DFT results

O vacancy with added SH near the interface of amorphous SiO₂ on amorphous InGaZnO₄, 0.8 Å into the a-InGaZnO₄ from interface 1 / HISS (remark: one site in one model; a lower structure may be missing; the passivant doesn't stay bonded at the defect; includes a wider rearrangement of the stack; not checked against measurements) / binding energy (positive if bound) relative to a free SH radical (charge +2 before and after) 1.63 eV / binding energy (positive if bound) relative to a free SH radical (Fermi level at the CBM of amorphous InGaZnO4) 3.65 eV
N3≡Ga• + SH near the polar-face SiO₂/GaN interface, 0.7 Å deep in GaN, interface 1, Ga-face (0001) GaN/SiO₂ / hybrid DFT (HSE06) (remark: one site in one model; the site was built around H, so may be tight; a lower structure may be missing; a nearby site is lower; a lower state of another sort isn't counted; its depth differs with its charge; not checked against measurements) / binding energy (positive if bound) relative to a free SH radical (charge +1 before and after) 0.58 eV
a Ga dangling bond (backed by three N) with added SH near the interface of Al2O3 on Al0.25Ga0.75N(0001), 0.8 Å into the Al0.25Ga0.75N from interface 1, the Ga face, (0001), of Al0.25Ga0.75N against Al2O3 / DFT (r2SCAN) (remark: one site in one model; the site was built around H, so may be tight; a lower structure may be missing; the passivant also bonds to other atoms; a nearby site is lower; a lower state of another sort isn't counted; its depth differs with its charge; not checked against measurements) / binding energy (positive if bound) relative to a free SH radical (Fermi level at the VBM of Al0.25Ga0.75N) 0.41 eV